DFT results

compound	case	theory	remark	result
clean Ru(0001) surface	bis(ethylcyclopentadienyl)ruthenium adsorbed on a full inhibitor layer of HCOOH (bound by HCOOH → CHO2* + ½ H2; 7.6 per nm²), less one molecule per cell,, 1.57 nm² cell	r2SCAN+rVV10	-	shortest distance from the molecule's H to an inhibitor's O 2.34 Å; height of the precursor's Ru above the undisturbed layer's top heavy atom 3.4 Å; net Bader charge of the adsorbed molecule 0.01 e
amorphous SiO2 with 4.1 OH per nm²	(2,4-dimethylpentadienyl)(ethylcyclopentadienyl)ruthenium adsorbed on a full inhibitor layer of butylphosphonic acid (bound by BuPO3H2 + OH* → PC4H10O3* + H2O; 3.4 per nm²), less one molecule per cell,, 1.45 nm² cell	r2SCAN+rVV10	one patch of a glass that a learned potential made; the slab has a lower form	shortest distance from the molecule's H to an inhibitor's O 2.34 Å; height of the precursor's Ru above the undisturbed layer's top heavy atom -0.5 Å; net Bader charge of the adsorbed molecule 0.01 e
amorphous Si3N4 with 4.3 NH2 and 4.3 NH per nm²	methoxo(methyl)bis(methylcyclopentadienyl)hafnium adsorbed on a full inhibitor layer of acetylacetone (enol) (bound by Hacac + NH2* → C5H7O2* + NH3; 3.4 per nm²), less one molecule per cell,, 1.16 nm² cell	r2SCAN+rVV10	one patch of a glass that a learned potential made; the slab has a lower form	shortest distance from the molecule's H to an inhibitor's O 2.38 Å; height of the precursor's Hf above the undisturbed layer's top heavy atom 1.7 Å; net Bader charge of the adsorbed molecule 0.01 e
bare W(110)	bis(cyclopentadienyl)dihydridomolybdenum adsorbed on a full inhibitor layer of acetic acid (bound by AcOH → C2H3O2* + ½ H2; 7.4 per nm²), 1.48 nm² cell	r2SCAN+rVV10	-	shortest distance from the molecule's H to an inhibitor's O 2.27 Å; height of the precursor's Mo above the undisturbed layer's top heavy atom 4.5 Å; net Bader charge of the adsorbed molecule -0.02 e